Crystal, Case, Functional, Length of the breaking Nb–I bond [Å], MBO(Nb–I) for the breaking bond, Length of the breaking Si–H bond [Å], MBO(Si–H) for the breaking bond, r(Nb–H) for the bond being formed [Å], Mayer bond order of the forming Nb-H bond
activated complex through which NbI5 and SiH(CH3)3 exchange ligands in the gas phase to form NbHI4 and SiI(CH3)3, singlet PES, ωB97X-D3(BJ), 2.87, 0.77, 1.80, 0.25, 1.74, 0.59